Calculated properties

Compound & Case & Functional & Remark & Thermodynamic charge transition level ε(-1/-2) referenced to the Si$_{0.5}$Ge$_{0.5}$ valence band maximum [eV] \\
\hline
O vacancy with added NH near the interface of SiO2 on Si0.5Ge0.5(001) strained to Si & located in Si$_{0.5}$Ge$_{0.5}$, interface 1 at a distance of 0.3 Å & TASK & one site in one model; a metastable level in HSE06; the passivant doesn't stay bonded at the defect; its rebonding leaves an atom further out short of a bond; the same calculation in HSE06 missed its lab check & 0.45 \\